formula & case & method & remark & result \\
\hline
Si vacancy near the SiO$_{2}$/4H-SiC interface on the polar faces (model 3) & 3.2 Å into the 4H-SiC from interface 1, the Si face, (0001), of 4H-SiC against SiO2, at a site bonded to 4 C & TASK & one site in one model; the same calculation in HSE06 missed its lab check & effective electron correlation energy, U_eff, of the defect in charge state -2 0.90 eV; effective electron correlation energy, U_eff, of the defect in charge state -3 0.53 eV \\
interstitial H near the monoclinic HfO$_{2}$(001)/amorphous SiO$_{2}$ interface & 0.2 Å into the amorphous SiO2 from interface 2, bonded to 1 O at charge +2, bonded to 1 Hf + 1 Si at charge -1 & HISS & one site in one model; includes a wider rearrangement of the stack; its rebonding leaves an atom further out short of a bond; the H stays a proton, with its electrons on the stack's own atoms; the same calculation in HSE06 missed its lab check & effective electron correlation energy, U_eff, of the defect in charge state +1 5.25 eV; effective electron correlation energy, U_eff, of the defect in charge state 0 -1.05 eV \\